Computed values

Formula & System & Functional & Remark & Fermi-level-independent charge state within the band gap of Ge [e] \\
\hline
an O vacancy with added 2 H near the interface of GeO2 on Ge(001) & 0.4 Å into the amorphous GeO2 from interface 1 & HSE06 & one site in one model; shallow levels aren't counted & 0.00 \\